DFT results

Formula, Case, Method, Remark, Desorption energy of the etch product [eV]
clean wurtzite ZnO(10-10) surface, "reaction Zn(SCH3)2* + 2 H* (on O) → Zn vacancy holding 2 H + Zn(SCH3)2(g) at a top Zn atom (originally bonded to 3 O), A = 1.34 nm² per surface cell", RPBE//r²SCAN+rVV10, not checked against measurements; a state may be metastable, 1.80
5-fold site of α-AlF3(01-12), "reaction AlI3* → Al vacancy + AlI3(g) at a top Al atom (originally bonded to 5 F), A = 1.92 nm² per surface cell", r²SCAN+rVV10, not checked against measurements; a state may be metastable, 2.59